We ran r²SCAN on HSE06 geometries on the (Ga_{Al} + V_{Al}) complex in wurtzite AlN (space group P6_3mc, No. 186) (charge 0, spin 3/2, about Cs symmetry, nucleus: Al with 4 N at 1.86 to 1.89 Å, 1.86 Å from the atom with the most spin, mean of 2 alike, the lower in isotropic coupling's size of 2 such) and found that its aluminum-27 nuclear quadrupole coupling eQV_zz/h is -2.76 MHz and its site spin magnetisation (Voronoi-cell integration) is -0.002 electrons.